First-principles data

alpha-Ga4GeO8, shear strain of +2.25% between the [010] and [001] directions by GGA-PBEsol → calculated minimum direct band gap 2.270 eV
LaOCl in P4/nmm, on the lattice of YOCl by GGA-PBEsol → calculated minimum direct band gap 3.285 eV